Simulation summary

HSE06 on r2SCAN+rVV10 geometries predicts that a free-standing (001) film of 6 cation layers cut from polar orthorhombic (Pca21) HfO2 (polar axis c, with 2 × (F⁻ added on the positive face and O replaced by F on the negative face) per 26 Å² cell, faces named by its polarization as cut) (remark: not checked against measurements) has a bulk energy of the parent phase with respect to monoclinic P21/c bulk of 72.4 meV per cation.
LDA on r2SCAN+rVV10 geometries gives a free-standing (100) film of 6 cation layers cut from cubic (Fm-3m) ZrO2 (bare, held to its symmetry) (remark: not checked against measurements) a bulk energy of the parent phase with respect to monoclinic P21/c bulk of 94.9 meV per cation.
LDA on r2SCAN+rVV10 geometries gives a vacuum-separated Hf0.5Zr0.5O2 (110) slab containing 8 cation planes and constructed from the tetragonal structure (space group P42/nmc) (indexed on a 3.6 × 3.6 × 5.2 Å cell, Hf and Zr in alternate planes, bare) (remark: not checked against measurements) a bulk energy of the parent phase with respect to monoclinic P21/c bulk of 84.7 meV per cation.